First-principles data

crystal	space group	system	functional	remark	result	observed
MoGeO2	#12	at the lattice parameters of MoSnO2	MS0	-	calculated band gap 0.00 eV	-
TiV2CN2	#107	-	PET-OMAD-S (machine-learned potential)	-	lowest optical phonon at the zone centre (negative if imaginary) 189.0 cm⁻¹	-
Al5PAs3Sb	#44	-	r2SCAN0	-	calculated band gap 2.62 eV	-
Ti2Hf3CN4	#187	-	HSE06	-	calculated band gap 0.00 eV	-
Ba2Sr3Pd	#71	-	HSE06	-	formation energy -0.26 eV/atom	-
Ni2CoGa	#216	-	SevenNet-l3i5 (machine-learned potential)	-	lowest optical phonon at the zone centre (negative if imaginary) 179.9 cm⁻¹	-
VSi5C6	P3m1	-	PET-OMat-S (machine-learned potential)	-	shear modulus (Hill average) 132.8 GPa; Young's modulus (Hill average) 327.7 GPa; elastic constant C11 432.0 GPa; elastic constant C12 108.4 GPa; elastic constant C13 75.58 GPa; elastic constant C33 463.8 GPa	-
Sb4Se3	#166	3 GPa	optPBE-vdW	-	lowest optical phonon at the zone centre (negative if imaginary) 38.29 cm⁻¹	-
TiS3	#63	(010) in-plane biaxial strain of +1.5%	PET-MAD-S 1.6+D3(BJ) (machine-learned potential)	without LO-TO splitting	highest zone-center phonon 573 cm-1	unstrained TiS3 (P21/m): highest zone-centre phonon 562 cm⁻¹ (298 K, Ag mode, Raman)
CsRbThSnS4	#10	-	MACE-MPA-0 (machine-learned potential)	-	shear modulus (Hill average) 18.36 GPa; Young's modulus (Hill average) 46.75 GPa; Poisson's ratio (Hill average) 0.273; longitudinal speed of sound in a polycrystal 3.577 km/s; transverse speed of sound in a polycrystal 1.998 km/s; elastic Debye temperature 209.8 K	-
C2F4S2	#14	-	GW (G₀W₀@PBEsol)	-	calculated smallest direct gap 5.953 eV	-
Sr2Zn2GeSn	#187	-	PBEsol	-	lowest optical phonon at the zone centre (negative if imaginary) 51.93 cm⁻¹	-
AgHg2GaTe4	#121	(001) in-plane biaxial strain of +2.4%	PET-OMAD-S+D3(BJ) (machine-learned potential)	without LO-TO splitting	highest zone-center phonon 204 cm-1	-
Pt2Rh	P-3m1	-	PBEsol	-	density of states within about 0.2 eV of the Fermi level 1.810 states/eV per atom; mean Fermi velocity 3.714 10⁵ m/s; Drude plasma energy (mean over directions) 8.128 eV; Drude plasma energy (in the basal plane) 8.251 eV; Drude plasma energy (along c) 7.876 eV; resistivity times mean free path, ρλ (mean over directions) 3.599 10⁻¹⁶ Ω m²	-
Ag2CdGeTe2Se2	C2	-	r²SCAN	doubtful: the gap is so narrow that the bands may be inverted	hole mass (harmonic mean over directions) 0.601 m_e	-
InGa3PAs3	#160	under uniaxial strain of +3% in the [1-100] direction	r²SCAN	-	volume 23.9 Å³/atom	-
Hf2Ge	#140	-	r2SCAN+rVV10	-	density of states within about 0.2 eV of the Fermi level 0.321 states/eV per atom	-
Pt2Pd2Te6SeS	Cm	-	rVV10	-	density of states within about 0.4 eV of the Fermi level 0.474 states/eV per atom; shear modulus (Hill average) 25.97 GPa; Young's modulus (Hill average) 67.73 GPa; highest zone-centre vibration of the computed cell 214.7 cm⁻¹; energy of mixing from PtPdTe3Se and PtPdTe3S in the P3m1 structure 0.850 meV/atom; Poisson's ratio (Hill average) 0.304	-
TiCoBi	#216	-	PBEsol	-	elastic constant C44 48.41 GPa; Poisson's ratio (Hill average) 0.310; longitudinal speed of sound in a polycrystal 4.675 km/s; transverse speed of sound in a polycrystal 2.451 km/s; elastic Debye temperature 314.1 K	-
Li2SnN2	#164	-	HSE06	-	calculated band gap 3.19 eV	-
HfZrTa2Si2	#107	-	PBEsol	-	density of states within about 0.2 eV of the Fermi level 0.483 states/eV per atom; shear modulus (Hill average) 67.05 GPa; Young's modulus (Hill average) 177.6 GPa; elastic constant C11 213.2 GPa; elastic constant C12 191.1 GPa; elastic constant C13 89.14 GPa	-
SnHgSe2	Pmmn	-	r2SCAN+rVV10	-	density of states within about 0.2 eV of the Fermi level 0.037 states/eV per atom	-
MoVS2Se2	P3m1	-	HSE06+D3(BJ)	doubtful	calculated band gap 0.32 eV	-
ZnS	P6222	-	HSE06+D3(BJ)	-	calculated smallest direct gap 3.118 eV	ZnS (sphalerite, F-43m): band gap 3.6 eV (at Γ)
KLi2F3	Immm	-	PBEsol	doubtful	hole mass (harmonic mean over directions) 2.305 m_e	-
RbCdCl3	#194	(10-10) in-plane biaxial strain of +1.5%, no out-of-plane cell relaxation	r²SCAN	-	calculated band gap 4.19 eV	-
W2TaMo3	#35	-	r²SCAN	-	formation energy -0.04 eV/atom	-
Cd4SnSiO8	#10	-	HSE06	-	formation energy -1.50 eV/atom	-
SrAg2S2	#139	-	PBEsol	-	shear modulus (Hill average) 19.16 GPa; Young's modulus (Hill average) 52.64 GPa; elastic constant C11 116.2 GPa; elastic constant C12 49.10 GPa; elastic constant C13 44.36 GPa	-
BaCu2Se2	#164	-	GAM	-	formation energy -0.58 eV/atom	-
LiTiCu4	#216	-	HSE06	-	formation energy 0.08 eV/atom	-
CdZn2STe2	I-4m2	-	MACE-MPA-0 (machine-learned potential)	-	lowest optical phonon at the zone centre (negative if imaginary) 35.60 cm⁻¹	-